First-principles data

CuIn₂ [C2/c] was studied in r2SCAN, where its absorption of a small sphere in water (400 to 700 nm) equals 7.2 μm²/μm³ and its absorption of a small sphere in water (700 to 1350 nm) equals 2.2 μm²/μm³.